First-principles data

## Cd2MnTe3 (P63mc)
r2SCAN results
remark: not the ground state
electron effective mass: 0.10 m_e

## K₄Br₂IClF₄ (Amm2, orthorhombic)
PBEsol results
lowest optical phonon at the zone centre (negative if imaginary): 34.05 cm⁻¹
mean electronic relative permittivity: 2.833
long-wavelength refractive index (mean over directions): 1.683